compound	space group	system	theory	frequency below which heat is carried in 100 nm grains (50%) [cm-1]	frequency below which heat is carried in 100 nm grains (90%) [cm-1]
Y3WO6(BO3)	P63	at 300 K	DFT (r2SCAN)	63	254
Al2MoO9Sr3	#164	at T = 600 K	DFT (r2SCAN)	130	390
Al2SSi	#122	at T = 300 K	DFT (r2SCAN)	107	216
CuS4ScZr	#74	at T = 300 K	DFT (r2SCAN)	58	158
O9Ta2Zn4	#165	at T = 300 K	DFT (r2SCAN)	63	270
Cu4PtO5	P2/m	at 600 K	DFT (r2SCAN)	81	199
AlNaO2	#92	at T = 300 K	DFT (r2SCAN)	90	405
SbScTe3	#62	at T = 300 K	r²SCAN+rVV10	44	97
WMoTe2Se2	P3m1	at 600 K	r²SCAN+rVV10	65	112
MgNiMn3O8	R-3m	at 600 K	r²SCAN+U	112	375
CoFeTa4O12	Cmmm	at 300 K	r²SCAN+U	93	285
MgS	#186	at T = 600 K	DFT (r2SCAN)	115	219
CLa2O7Si	#2	at T = 600 K	DFT (r2SCAN)	67	407
CuS2Y	#19	at T = 300 K	DFT (r2SCAN)	47	146
Cu2FeS4Si	#121	at T = 600 K	DFT (r2SCAN)	50	116
Sr2CaS3	P-3m1	at 600 K	r²SCAN+rVV10	86	179
Dy2NiMnO6	P21/c	at 300 K	r²SCAN+U	74	254
CuInMo2O8	#15	at T = 300 K	DFT (r2SCAN)	72	264
InNaO8W2	#13	at T = 300 K	DFT (r2SCAN)	65	265
Ca6Te5	#12	at T = 300 K	r²SCAN+rVV10	56	94
MgNaO6WY	#4	at T = 300 K	DFT (r2SCAN)	68	187
Mg3O8V2	#166	at T = 600 K	DFT (r2SCAN)	115	396
Sr7H12Br2	P-6	at 300 K	DFT (r2SCAN)	68	122
Ac2Ce2O7	#227	at T = 300 K	DFT (r2SCAN)	48	187
Ba2NiO4	#139	at T = 300 K	r²SCAN+U	78	232
ordered Ba0.25Sr0.5Ca0.25Te	#10	at T = 600 K	r²SCAN+rVV10	50	90
MgO6PtSc2	#148	at T = 600 K	DFT (r2SCAN)	97	289
Ba2BiGaO	#11	at T = 300 K	r²SCAN+rVV10	40	90
Sr3MnTiO7	I4mm	at 300 K	r²SCAN+U	128	386
BaSbF5	Pbcm	at 300 K	DFT (r2SCAN)	37	305
EuO8RbS2	#15	at T = 600 K	DFT (r2SCAN)	43	189
O6Rh2Sr3	#167	at T = 300 K	DFT (r2SCAN)	81	229